formula, functional, interatomic distance from tungsten to the phosphorus atom of the leaving ligand in the reactant [Å], overall Wiberg-Mayer bond order between the leaving ligand and the rest of the complex, relaxed force constant of the breaking bond [N/m], "Σq_Bader over the atoms of the leaving ligand, reactant state [e]", electronic dissociation energy to unrelaxed fragments [kJ mol⁻¹]
gas-phase reaction WOF4(PMe3) → WOF4 + PMe3, PBE0-D3(BJ), 2.813, 0.30, 69, 0.19, 130
gas-phase reaction WCl5(PH3) → WCl5 + PH3, PBE0-D3(BJ), 2.565, 0.51, 107, 0.22, 139